PET-OMAD-S (machine-learned potential) predicts that RuW₂Ta₃ (P4/mmm) has an arithmetic mean of the Voigt and Reuss shear moduli of 84.51 GPa, a Young's modulus E in the Hill approximation of 227.1 GPa, an elastic stiffness coefficient c11 of 357.6 GPa, an elastic stiffness coefficient c12 of 199.3 GPa, an elastic stiffness coefficient c13 of 172.5 GPa and an elastic stiffness coefficient c33 of 373.6 GPa.
PET-MAD-S 1.6 (machine-learned potential) predicts that Al₂GaInScN₅ (C222₁) has an arithmetic mean of the Voigt and Reuss shear moduli of 84.03 GPa, a Young's modulus E in the Hill approximation of 217.4 GPa, a maximum phonon frequency at Γ (simulation cell) of 776.1 cm^-1, a ΔE_mix vs. I-4m2 In₂GaAl₂N₅ and I-4m2 Sc₂GaAl₂N₅ of 1.801 meV atom⁻¹, a νH of 0.294 and a longitudinal sound speed in the polycrystalline material of 7.773 km/s.